DFT results

According to AM05, the neutral point defect Va(Co) in Sc2Co2Si (space group C2/m) (35-atom cell, from the pure elements) (remark: doubtful: it includes the strain energy of another functional's geometry) has an E_f of 1.7 eV.
According to GGA-PBEsol, the point defect Ta(V) in TiV2Pt9 (space group P4/mmm) (1 in 8) has a ΔE_sub of -0.9 eV.